| compound | symmetry | method | calculated lowest direct bandgap [eV] |
|---|---|---|---|
| LuYCsF₇ | Amm2 | HSE12 | 9.471 |